Compound	System	Theory	Remark	Result
capture of a free electron by vapor-phase IrF(CO) with dissociation to IrF⁻ + CO	-	PBE0-D3(BJ)//ωB97X-D3(BJ)	not checked against measurements	thermodynamic threshold (T = 0 K) 1.34 eV
N_O in low-density a-InGaZnO4 (5.53 g/cm³)	at an O site originally bonded to Zn at 1.82 Å, Ga at 1.90 Å, In at 2.21 Å, In at 2.49 Å	DD-PBE0	a learned potential made the glass; not checked against measurements, and a related check on crystals missed; one site in one model	reaction energy for filling the oxygen vacancy with ½N2 (charge state 0 → -1, Fermi level at the CBM, negative if favorable) -0.83 eV; reaction energy for filling the oxygen vacancy with ½N2 (charge state +2 → -1, Fermi level at the CBM, negative if favorable) -2.12 eV
EtCpH adsorbed on Ni-terminated δ-Ni2Si(100) (axes b < a < c)	EtCpH: 1-ethylcyclopentadiene	detailed balance with unit sticking on RPBE//rev-vdW-DF2	the same calculation in rev-vdW-DF2 missed its lab check on binding energies	common logarithm of the desorption rate coefficient k_des in s⁻¹ at 200 °C 11.3; common logarithm of the desorption rate coefficient k_des in s⁻¹ at 300 °C 12.6; common logarithm of the desorption rate coefficient k_des in s⁻¹ at 400 °C 13.4
amorphous In2O3	O atom (bonded to 3 In at 2.06 to 2.11 Å), defect-free, quenched sample 4	LAK on r2SCAN geometries	such values missed their lab check; a learned potential made the glass	¹⁷O C_Q 5.75 MHz